First-principles data

gas-phase oxidative addition Pt(CH3)2(cod) + SiH4 → PtH(SiH3)(CH3)2(cod), cod: 1,5-cyclooctadiene / ωB97M-V//ωB97X-D3(BJ) / Eckart tunneling factor at the highest transition state (100 °C): 1 / Eckart tunneling factor at the highest transition state (200 °C): 1 / Eckart tunneling factor at the highest transition state (300 °C): 1 / Eckart tunneling factor at the highest transition state (400 °C): 1
atomic F adsorbed on AlN(0001), with OH on three in four of the top Al atoms and H2O on the rest, coverage 1.00 per nm² / r2SCAN+rVV10 (remark: the slab has an unscreened polarization field; the surface is metastable, as it has a lower form; a bond of the surface opens) / deformation energy of the surface: 4.44 eV / interaction energy of the deformed adsorbate and surface: -6.61 eV / nonlocal dispersion term of the adsorption energy: -0.10 eV / zero-point energy change on adsorption: 0.06 eV / highest harmonic wavenumber of the adsorbate: 672 cm-1
La-doped HfO2/SiO2 gate stack on Si(001), model's 29 O atoms bonded to three Hf in the amorphous HfO2 in a stack / PBEsol on HSE06 geometries (remark: atoms' shifts narrowly missed their lab check; one small model of the interface; includes this model's interface dipole) / mean initial-state O 1s binding-energy shift (relative to the mean line inside the amorphous SiO2 on the channel's upper face): -0.66 eV / lowest initial-state O 1s binding-energy shift (relative to the mean line inside the amorphous SiO2 on the channel's upper face): -1.09 eV / highest initial-state O 1s binding-energy shift (relative to the mean line inside the amorphous SiO2 on the channel's upper face): -0.12 eV
amorphous mixed oxide of indium, gallium and zinc in the atomic proportions 2:1:2, O atom (neighbours Ga at 1.80 Å (which has 4 O), In at 2.11 Å (5 O), In at 2.17 Å (5 O); 1.6 Å from the defect) at an O vacancy (charge +2; the missing O was bonded to 2 In, 1 Ga and 1 Zn; nearest metals Zn at 2.0 Å, Ga at 2.4 Å, In at 2.4 Å, In at 2.4 Å and Zn at 3.2 Å), 1 eV broadening, energy scale calibrated to ZnO's measured peak / r2SCAN with half a core hole (remark: such values missed their lab check; a learned potential made the glass; includes a lasting rearrangement of the glass) / onset of the O K-edge absorption (where the cross-section reaches 0.25 Mb): 531.80 eV / centroid of the O K-edge absorption (over 528 to 548 eV): 538.89 eV / peak energy of the O K-edge absorption (1st of 4 peaks): 533.9 eV / peak energy of the O K-edge absorption (2nd of 4 peaks): 536.4 eV / peak energy of the O K-edge absorption (3rd of 4 peaks): 540.8 eV / peak energy of the O K-edge absorption (4th of 4 peaks): 545.8 eV
bare α-Al2O3(0001), reaction Al* + MoF6(g) → [1 Mo in Al's place, with 3 F adsorbed]* + AlF3(g) at a top Al atom (originally bonded to 3 O), 1.37 nm² cell / rev-vdW-DF2//r2SCAN+rVV10 (remark: not checked against measurements) / reaction energy of the conversion: -4.14 eV
gas-phase dissociation CF3CF=CHF → CHF=CF + CF3, parent molecule: (Z)-1,2,3,3,3-pentafluoropropene / PBE0-D3(BJ)//ωB97X-D3(BJ) (remark: not checked against measurements) / bond dissociation energy at 0 K: 4.51 eV
Ba1 In2 Pt1 (#63), r2SCAN structure, axes a < c < b / PBEsol + Boltzmann transport with a constant mean free path (remark: the same calculation in r2SCAN missed its lab check; the mean Hall coefficient's sign depends on the scattering that is assumed) / ordinary weak-field Hall coefficient at 295 K (negative if electron-like) (field along a): -5.54 ×10⁻¹⁰ m³/C / ordinary weak-field Hall coefficient at 295 K (negative if electron-like) (field along b): 2.65 ×10⁻¹⁰ m³/C / ordinary weak-field Hall coefficient at 295 K (negative if electron-like) (field along c): -0.784 ×10⁻¹⁰ m³/C / ordinary weak-field Hall coefficient at 295 K (negative if electron-like) (averaged over directions): -1.22 ×10⁻¹⁰ m³/C
reaction C6H6* → cyclo[CCHCHCHCHCH]* + H* on Si-terminated C54-TiSi2(111) precovered with 18.4 Si per nm², 1.36 nm² cell / rev-vdW-DF2 (remark: not checked against measurements; the surface itself rearranges; the layer rearranges into a lower form than its reference; an adsorbed state may be short-lived; the layer is metastable) / reaction energy (each species adsorbed separately): -1.22 eV
YRe4Si2 (P42/mnm), r2SCAN structure / LAK / product ρλ of resistivity and mean free path (constant mean free path, along a): 23.1 ×10⁻¹⁶ Ω m² / product ρλ of resistivity and mean free path (constant mean free path, along c): 11.0 ×10⁻¹⁶ Ω m² / product ρλ of resistivity and mean free path (constant mean free path, from the conductivity's mean over directions): 16.9 ×10⁻¹⁶ Ω m²
InGaZnO4 in the R3m structure with 25% Mg occupancy of the Zn positions (dopant density 3.1×10²¹ cm⁻³), crystal with Ga and Zn in separate layers, periodic array of neutral dopants, at the undoped r2SCAN lattice, no spin-orbit coupling / r²SCAN (remark: not checked against measurements) / calculated band gap of the undoped host: 1.748 eV / calculated gap between the doped cell's filled and empty bands (at the sampled k-points): 2.009 eV
initially clean monoclinic ZrO2(-111) with 0.8 HBr per nm² adsorbed, 1.33 nm² cell / r2SCAN+rVV10 / mean Bader charge (added Br bonded to 1 Zr): -0.70 e / mean Br-Zr bond length (added Br bonded to 1 Zr): 2.756 Å
Re2C (P63/mmc), r2SCAN structure / r2SCAN + SOC + Boltzmann transport with a constant mean free path (remark: not checked against measurements) / transverse orbital magnetoresistance Δρ/ρ (averaged over three axes, with field times mean free path at 100 T nm): 0.14 % / transverse orbital magnetoresistance Δρ/ρ (averaged over three axes, with field times mean free path at 1000 T nm): 7.9 % / longitudinal orbital magnetoresistance Δρ/ρ (averaged over three axes, with field times mean free path at 100 T nm): 0.041 % / longitudinal orbital magnetoresistance Δρ/ρ (averaged over three axes, with field times mean free path at 1000 T nm): 2.6 %
H2Se adsorbed on silicon (100)-(2×1) with one OH and one H on every dimer, the OH groups lined up on the same side of the row, coverage 0.85 per nm², intact / ωB97M-V//r2SCAN+rVV10 (remark: not checked against measurements) / adsorption energy (negative if bound): -0.35 eV
amorphous In-Ga-Zn oxide (In:Ga:Zn = 5:1:3), O atom (of a hydroxyl; neighbours In at 2.19 Å (which has 6 O), In at 2.21 Å (6 O), In at 2.44 Å (6 O); H at 0.966 Å; 0.97 Å from the defect) at interstitial H (charge +1; as a hydroxyl; nearest metals Zn at 2.3 Å, In at 2.6 Å, In at 2.7 Å, In at 2.7 Å and Zn at 3.0 Å), 1 eV broadening, energy scale calibrated to ZnO's measured peak / LAK with a full core hole on r2SCAN geometries (remark: not checked against measurements; a learned potential made the glass) / peak cross-section of the O K-edge absorption (1st of 3 peaks): 1.41 Mb / peak cross-section of the O K-edge absorption (2nd of 3 peaks): 0.72 Mb / peak cross-section of the O K-edge absorption (3rd of 3 peaks): 0.61 Mb
oxygen interstitial (O_i) in amorphous In-Zn oxide with In:Zn = 2:1, at a site where it rests at charge 0 as a peroxide ion, with O bonded to In at 2.20 Å, In at 2.26 Å, and O bonded to In at 2.18 Å, In at 2.26 Å, In at 2.31 Å / HISS (remark: a learned potential made the glass; not checked against measurements, and a related check on crystals missed; a single hole may be bound too weakly; one site in one model) / effective correlation energy U: -0.65 eV
hydroxylated w-ZnO(0001) with a bridging OH coverage of 5.6 nm⁻², S atom (in C2H5S; bonded to C, and to Zn of the surface; accepting an H bond from O) of reacted EtSH (split into C2H5S (on Zn) and H (on O)), coverage 0.92 per nm² / HSE06 ΔSCF on r2SCAN+rVV10 geometries (remark: not checked against measurements; the slab has an unscreened polarization field; other products may be lower) / core-level S 2p3/2 binding-energy shift (relative to S bonded to H and C in gaseous EtSH): -4.18 eV
three-coordinate Ge site (all three neighbors Si) close to the interface in SiO2-covered unstrained Si0.75Ge0.25(001), 0.6 Å into the Si0.75Ge0.25 from interface 2 / r²SCAN (remark: one site in one model; shallow levels aren't counted) / stable charge with the Fermi level at the VBM of Si0.75Ge0.25: 0.00 e / stable charge with the Fermi level at the CBM of Si0.75Ge0.25: -1 e
HfO2 (Pca21), Ba on Hf's site / r²SCAN / distance from the Ba atom to its nearest neighbour, O (charge 0): 2.32 Å / displacement of the Ba atom from the lattice site (charge 0): 0.23 Å / distance from the Ba atom to its nearest neighbour, O (charge -1): 2.33 Å / displacement of the Ba atom from the lattice site (charge -1): 0.24 Å / distance from the Ba atom to its nearest neighbour, O (charge -2): 2.32 Å / displacement of the Ba atom from the lattice site (charge -2): 0.17 Å
interstitial C at the coincidence interface of Al-terminated θ-CuAl2(001) with TiN(001), one solute atom per 0.72 nm², matched at 1:4 surface cells, rotated by 0°, TiN strained by 0.3% and 0.3% / GGA-PBEsol (remark: not checked against measurements; an idealized interface, with no sites tried inside the TiN) / segregation energy from an interstitial site in bulk CuAl2 (negative if bound) (most stable site): 0.02 eV
gas-phase dissociative ionization e⁻ + TiCpBr3 → TiBr3⁺ + Cp + 2 e⁻ / PBE0-D3(BJ)//ωB97X-D3(BJ) (remark: not checked against measurements) / thermochemical threshold energy at 0 K: 11.82 eV
gaseous [Sr(OtBu)2]2 / PBE0-D3(BJ) / shortest Sr-O distance (centre to ligand): 2.187 Å / longest Sr-O distance (centre to ligand): 2.521 Å / intrinsic atomic orbital charge on the central Sr: 1.83 e / Bader charge on the central Sr: 1.64 e / distance between the two central atoms: 3.242 Å
α-quartz SiO2, C_{O}-As_{Si} pair, charge 0, spin 1/2, about C1 symmetry, nucleus: As with 2 O at 1.79 to 1.80 Å and 1 C at 1.89 Å, part of the defect, 1.89 Å from the atom with the most spin / HSE (remark: the isotropic part lacks core polarization; in a test radical the isotropic part was over 25% off the all-electron value) / principal ⁷⁵As hyperfine value (smallest in size): 1.68 MHz / principal ⁷⁵As hyperfine value (middle in size): 19.0 MHz / principal ⁷⁵As hyperfine value (largest in size): -39.3 MHz
Al3 N4 Y1 (#8), point defect Si_{N}, an ordered alloy, on the 2a site with 4 Al neighbours at a mean 2.02 Å / DD-RSH-CAM (remark: a lower state may be missing; an unsure finite-size correction; this method missed its lab check) / transition level above valence band (+5/+4): 1.89 eV / transition level below conduction band (+5/+4): 2.38 eV
(OH + H)/Si0.5Ge0.5(100) (one Si–OH and one Ge–H per dimer, alternate sides of the row), etch step (*Ge)(*GeH)(*Si)Si(OH) + HF(g) + H2O(g) → (*Ge)(*GeH)(*Si)SiF + H2O(g) + H2O(g) (HF replacing OH, with H2O as the proton's relay), at the Si that starts bonded to O at 1.66, Si at 2.36, Ge at 2.40 and Ge at 2.47 Å, whose 1.66 Å bond breaks, 1.22 nm² cell / r2SCAN+rVV10 (remark: one random arrangement of the alloy) / change in the cell's outward dipole (after the step, with any gaseous product gone, from the surface before the step): -0.12 e Å
HfSiO4 (I41/amd), P migration by the interstitial mechanism, path: the lowest for long-range travel along one line, charge -1 / r²SCAN (remark: it may have changed its form; not checked against measurements) / migration barrier at -2% biaxial strain in the (001) plane: 0.882 eV
amorphous mixed oxide of indium, gallium and zinc in the atomic proportions 10:1:1, In atom (neighbours O at 2.13, 2.14, 2.14, 2.15 and 2.24 Å; nearest metal Ga at 3.26 Å; 5.5 Å from the defect) at an O vacancy holding one H (charge 0; as H on metal; the missing O was bonded to 3 In; nearest metals In at 2.1 Å, In at 2.1 Å, In at 3.1 Å, In at 3.7 Å and Ga at 3.7 Å) / HSE06 on r2SCAN geometries (remark: a learned potential made the glass; it may ionize in a larger cell; this form is never the stable one in HSE06) / net s spin on the atom (in its PAW sphere): 0.007 electrons / net p spin on the atom (in its PAW sphere): 0.002 electrons / net d spin on the atom (in its PAW sphere): 0.001 electrons
GaN in the flat-layer P6_3/mmc-type hexagonal structure (planarity imposed), 16.7% of cation sites occupied by Y, clamped to the wurtzite phase's (0001) plane at -1% biaxial strain, one quasi-random Ga40Y8N48 cell / HSE06 on r2SCAN+rVV10 geometries (remark: not checked against measurements) / energy relative to the wurtzite film: 486.1 meV per formula unit
gas-phase reaction MoCp(CO)2(NO) → MoCp(CO)2 + NO / optB88-vdW//PBE0-D3(BJ) (remark: not checked against measurements; a ground state's spin is unsure) / reaction enthalpy at 298 K: 382.5 kJ/mol
cubic Dy2O3, point defect F_{O} / DD-RSH-CAM (remark: a lower state may be missing; the host's gap may be too wide; this method missed its lab check; 4f levels left out) / transition level above valence band (+1/0): 5.95 eV / transition level below conduction band (+1/0): 0.79 eV / transition level above valence band (0/-1): 6.54 eV / transition level below conduction band (0/-1): 0.20 eV
[1-210] symmetric tilt grain boundary with boundary plane (10-11) in hcp Os / r²SCAN (remark: this method missed its lab check) / grain boundary energy: 0.77 J/m² / excess volume per area: 0.07 Å
the third transition state in the aqueous cleavage of the Ge-O bond of Ge(OH)2F-OGe(OH)3 (a cluster model of GeO2) by H3PO4, 3 further explicit waters, etchant at 1 mol/L, associative path; at this point: Ge-O breaks / B3LYP-D4/C-PCM / Ge-O distance (bond to the leaving group): 2.774 Å / magnitude of the imaginary frequency: 34 cm-1
Al1 Rh1 (#221), in shear on (112) along [-1-11], other stresses relaxed / GGA-PBEsol (remark: not checked against measurements) / engineering shear strain at the peak stress: 33.1 %